DFT results

r2SCAN meta-GGA run on orthorhombic NiGe, uniaxial [010] strain of +1.5% finished: density of electronic states g(E) within roughly 0.2 eV on either side of the Fermi level = 0.303 states/eV per atom, stress along the uniaxial loading direction (positive for tension) = 1.644 GPa
DFT (PBEsol) run on LaRhIn2 [Cmcm, no. 63] finished: theoretical electronic band gap = 0.0 eV
DFT (PBEsol) run on AsB3O6 [C2, no. 5] finished: static refractive index n(0) averaged over directions = 1.796
rVV10 run on Ga2SnI6 [R3, no. 146] finished: formation energy from the elements = -0.8 eV/atom
optB88-vdW run on HfTeSe [C2/m] finished: average volume per atom = 29 A^3/atom
r2SCAN meta-GGA run on ordered Ge0.25Si0.75 [P3m1, no. 156] finished: lattice constant a = 3.866 angstrom, unit-cell parameter c = 6.392 angstrom, mass density = 3.149 g/cc, mean nearest-neighbor separation = 2.369 angstrom, shortest Ge–neighbor distance in the first coordination shell = 2.382 angstrom, first-shell Ge bond distance (max.) = 2.414 angstrom
DFT (PBEsol) run on TlHBr2 [I4/mcm, no. 140] finished: average volume per atom = 27 A^3/atom
HSE06 hybrid DFT run on Ag3Au3H4F2 [Cm, no. 8] finished: theoretical E_g (direct) = 1.610 eV
HSE03 run on TaNb7Mo4 [I4/mmm] finished: theoretical electronic band gap = 0.0 eV
AM05 run on RbAgC2 [P4/mmm, no. 123] finished: formation energy from the elements = 0.4 eV/atom
WC run on Rb2NaLiTe2 [P-4m2, no. 115] finished: theoretical electronic band gap = 2.1 eV
WC run on ScTiIr [P-62m, no. 189] finished: density of electronic states g(E) within roughly 0.2 eV on either side of the Fermi level = 1.220 states/eV per atom
mBEEF run on ordered Hf0.5Zr0.5B2 [P6/mmm, no. 191] finished: density of electronic states g(E) within roughly 0.2 eV on either side of the Fermi level = 0.104 states/eV per atom
r2SCAN meta-GGA run on NbPt [P4/mmm, no. 123] finished: bulk resistivity at room temperature = 10 micro-ohm cm
HSE06 hybrid DFT run on Na2LiBi [P63/mmc, no. 194] finished: formation energy from the elements = -0.5 eV/atom
r2SCAN+D3(BJ) run on ordered P2Se0.5S0.5 [P-1, no. 2] finished: avg. distance from S to its 2 NNs = 2.147 angstrom